Calculated properties

We ran EAM (force field) on Au2Pd3Zr (Cmmm, orthorhombic) (+2% biaxial strain in the (001) plane, other dimensions held) and found that its minimum optical phonon frequency ω_min at the Γ point (imaginary modes negative) is 66.45 cm^-1.

When MgPd3Pt2 (P-3m1) is calculated with DFT-HSE06, the minimum optical phonon frequency ω_min at the Γ point (imaginary modes negative) is 80.62 cm^-1.

When CuGePS (R3m, rhombohedral) is calculated with DFT-r2SCAN (remark: without LO-TO splitting), the ω_max(Γ) is 408 cm^-1.

We ran DFT-HSE06 on PtPdTi (P63/mmc, hexagonal) and found that its electronic density of states near the Fermi level (within about 0.2 eV) is 0.590 states/eV per atom.

When ZnCoV4 (P4/mmm, tetragonal) is calculated with PET-OMat-S (machine-learned potential), the average volume per atom is 13.0 Å3/atom.

We ran DFT (LDA) on AgCuB2S4 (I-4, tetragonal) and found that its theoretical VBM–CBM gap is 1.82 eV.

When SnGeO4 (Cmmm, orthorhombic) is calculated with vdW-DF3-opt2, the average volume per atom is 10.9 Å3/atom.

When Rb2SnHg2Te4 (C2/m) is calculated with DFT-PBEsol (remark: doubtful: the gap is so narrow that the bands may be inverted), the electron band mass is 0.21 m_e.

When Nb3V4 (I4/mmm, tetragonal) is calculated with DFT-HSE06 (remark: without LO-TO splitting), the ω_max(Γ) is 267 cm^-1.

When LuK3Br6 (C2/m, monoclinic) is calculated with MACE-MPA-0+D3(BJ) (machine-learned potential), the formation energy is -2.10 eV/atom.

When CaClI (C2/m, monoclinic) (+3% uniaxial strain along [001], other dimensions held) is calculated with rVV10 (remark: without LO-TO splitting), the ω_max(Γ) is 229 cm^-1.

We ran DFT-HSE06 on Ga5ZnNb2 (Cmmm, orthorhombic) (on the lattice of Hf2ZnGa5) (remark: without LO-TO splitting) and found that its ω_max(Γ) is 227 cm^-1.

When NiPtSi (P3m1, trigonal) (+3.6% uniaxial strain along [1-100], other dimensions held) is calculated with HSEsol, the electronic density of states near the Fermi level (within about 0.2 eV) is 0.305 states/eV per atom, the E(ε) − E(0) is 15.72 meV atom⁻¹ and the σ (uniaxial, tension positive) is 10.12 GPa.

When ZnSb2 (I4122, tetragonal) is calculated with DFT-HSE06 (remark: doubtful), the theoretical min. direct gap is 1.072 eV.

When Cu4Fe2SiGeS8 (Pm) is calculated with r2SCAN+rVV10, the net spin moment is 0.50 μB/atom.

We ran DD-RSH-CAM on ZnCdSeTe (R3m, rhombohedral) (-0.8% biaxial strain in the (10-10) plane) and found that its theoretical VBM–CBM gap is 1.78 eV.